formula, space group, case, functional, remark, result
CsW4O12, Im-3m, -, r2SCAN, -, bulk modulus B 240 GPa
FeMgCuO₃, Cm, -, r2SCAN+U, -, mass density 4.92 g/cm3; formation energy ΔEcp relative to the most competing phases 31 meV per atom
NbTiRb₂Se₄, P3m1, "double counting: fixed, bands: r2scan, kelvin: 600", r2SCAN+DMFT at 600 K with a fixed double counting, -, "percentage of magnetic-ion-derived states at the poorer edge of the DMFT gap Eg, reported as 0 if Eg is zero or set by a wide band 0.00 %"
RhSr₂O₅, Pnma, transition: Néel, HSE06 fit to orders, from a doubtful fit, Curie–Weiss temperature ΘCW from a spin-model fit to HSE06 energies of magnetic orders 41 K